- BaNi₃₀N₆ (Cmmm): RPBE (remark: on (001)) potential of zero charge in RPBE -1.90 V, double layer's capacitance in RPBE 10.2 μF/cm²